First-principles data

When CdB2S6 [P2_1/c] is calculated with GGA-PBE, the computed Eg is 0.90 eV.
When AlSbO2F4 [P2_1/c] is calculated with HSE, the computed minimum direct band gap is 4.45 eV.